DFT results

(100)-oriented FeSnAs surface (space group Pmn2_1, no. 31), 7.5 Å thin film
functional: revPBE
remark: doubtful
surface energy γ: 0.95 J/m^2

(11-20)-oriented GaAlNAs surface (space group P3m1, no. 156), 7.1 Å thin film
functional: DFT (PBEsol)
surface energy γ: 0.17 J/m^2

(110)-oriented TiGeSi surface (space group F222, no. 22), 6.4 Å thin film
functional: DFT (PBE)
surface energy γ: 1.51 J/m^2

(100)-oriented Cu3Ti-type Cu3Sn surface, 4.3 Å thin film
functional: WC
surface energy γ: 1.36 J/m^2

beta-Ga2O3 (space group C2/m), (100) surface, 6.0 Å film
functional: PW91
remark: doubtful: it includes the strain energy of another functional's geometry
surface energy γ: 0.42 J/m^2

(11-20)-oriented HfZrC2 surface (space group R-3m, no. 166), 9.9 Å thin film
functional: DFT-LDA
remark: doubtful: it includes the strain energy of another functional's geometry
surface energy γ: 3.90 J/m^2

Nb2W3Mo2 (space group C2/m), (100) surface, 4.9 Å film
functional: DFT-LDA
remark: doubtful: the reference from which the result counts may be unsound
surface energy γ: 3.52 J/m^2

BaMg2Pb2 (space group P4/nmm), (100) surface, 7.4 Å film
functional: DFT (PBEsol)
surface energy γ: 0.66 J/m^2

(110)-oriented TaCo2Ag surface (space group Fm-3m, no. 225), 4.3 Å thin film
functional: DFT (PBE)
surface energy γ: 1.83 J/m^2

Ga3AlP2As2 (space group R3m), (11-20) surface, 7.9 Å film
functional: DFT-LDA
remark: doubtful: it includes the strain energy of another functional's geometry
surface energy γ: 0.90 J/m^2

(100)-oriented NbW2 surface (space group Fmmm, no. 69), 6.4 Å thin film
functional: DFT (PBE)
surface energy γ: 3.55 J/m^2

(11-20)-oriented InAlSbAs surface (space group P3m1, no. 156), 19.7 Å thin film
functional: DFT (PBE)
surface energy γ: 0.42 J/m^2

(11-20)-oriented NiAgAl2 surface (space group R-3m, no. 166), 8.4 Å thin film
functional: r²SCAN+rVV10
remark: doubtful: it includes the strain energy of another functional's geometry
surface energy γ: 1.59 J/m^2

(110)-oriented cubic indium mononitride surface, 7.1 Å thin film
functional: WC
remark: doubtful: it includes the strain energy of another functional's geometry
surface energy γ: 1.38 J/m^2

(001)-oriented HfSnO4 surface (space group P2_1/c, no. 14), 5.3 Å thin film
functional: DFT-LDA
remark: doubtful: it includes the strain energy of another functional's geometry
surface energy γ: 1.69 J/m^2

(001)-oriented Nb5Te4 surface (space group I4/m, no. 87), 5.5 Å thin film
functional: DFT (PBEsol)
surface energy γ: 1.23 J/m^2

Ti2NbN3 (space group I4/mmm), (001) surface, 12.8 Å film
functional: PET-OMat-S (machine-learned potential)
surface energy γ: 1.16 J/m^2

(11-20)-oriented B4 magnesium monoxide surface, 9.9 Å thin film
functional: DFT (PBE)
surface energy γ: 1.33 J/m^2
expt.: MgO (Fm-3m): surface energy 1.2 J/m² (298 K)

(110)-oriented zinc-blende indium monophosphide surface, 10.5 Å thin film
functional: Vashishta (force field)
surface energy γ: 0.60 J/m^2
expt.: surface energy 0.86 J/m² (single crystal, (110) face, indentation bend fracture)

(11-20)-oriented HgZnSe2 surface (space group P3m1, no. 156), 6.2 Å thin film
functional: DFT (PBE)
remark: doubtful: it includes the strain energy of another functional's geometry
surface energy γ: 0.14 J/m^2

rock-salt HfN (space group Fm-3m), (001) surface, 9.0 Å film
functional: DFT-LDA
surface energy γ: 1.97 J/m^2

tetragonal ZrOS (space group P4/nmm), (100) surface, 3.6 Å film
functional: r2SCAN meta-GGA
surface energy γ: 0.43 J/m^2

(0001)-oriented GaInO3 surface (space group R-3, no. 148), 4.7 Å thin film
functional: DFT (PBEsol)
surface energy γ: 1.27 J/m^2

(010)-oriented hafnium(IV) silicate surface (space group Cmmm, no. 65), 13.0 Å thin film
functional: DFT (PBEsol)
surface energy γ: 1.32 J/m^2